Computed values

r2SCAN+D3(BJ) predicts that a neutral tellurium antisite on the titanium site (next to 6 Se) in ZrTiSe$_3$Te [Pm] (calculated in a cell of 24 atoms) has a density of states within about 0.4 eV of the Fermi level of 0.246 states/eV per atom. PBEsol gives a substitutional magnesium impurity at the calcium site (16-fold site) in Ca$_3$Pt$_2$Ga$_9$ [C2/m] (sublattice concentration 1/6) a density of states within about 0.4 eV of the Fermi level of 0.311 states/eV per atom. r2SCAN gives Ag$_4$Cu$_3$ [R$\bar{3}$m] a density of states within about 0.4 eV of the Fermi level of 0.269 states/eV per atom. PBEsol predicts that Zr$_3$TaCr$_8$ [Cm] has a density of states within about 0.4 eV of the Fermi level of 0.744 states/eV per atom. HSE06 predicts that a substitutional cadmium impurity at the gallium site (site 3 of 6) in Ga$_3$N$_2$As [P3m1] (sublattice concentration 1/18) has a density of states within about 0.4 eV of the Fermi level of 0.054 states/eV per atom. HISS predicts that a neutral indium antisite on the antimony site (site 2 of 2) in In$_4$AsSb$_3$ [P$\bar{1}$] (calculated in a cell of 32 atoms) has a density of states within about 0.4 eV of the Fermi level of 0.383 states/eV per atom. r2SCAN+rVV10+SOC predicts that Sc$_4$RuInGa$_2$ [R$\bar{3}$m] has a density of states within about 0.4 eV of the Fermi level of 0.399 states/eV per atom. r2SCAN+SOC gives a substitutional cadmium impurity at the indium site (7-fold site) in Pt$_3$In$_4$ [R$\bar{3}$m] (sublattice concentration 1/16) a density of states within about 0.4 eV of the Fermi level of 0.393 states/eV per atom.